PET-MAD-S 1.6 (machine-learned potential) predicts that CuTl₅Se₈ (copper thallium selenide) [P4̄2m] has a shear modulus (Hill average) of 14.80 GPa, a Young's modulus (Hill average) of 37.93 GPa, an elastic constant C11 of 40.52 GPa, an elastic constant C12 of 23.12 GPa, an elastic constant C13 of 23.38 GPa and an elastic constant C33 of 39.57 GPa.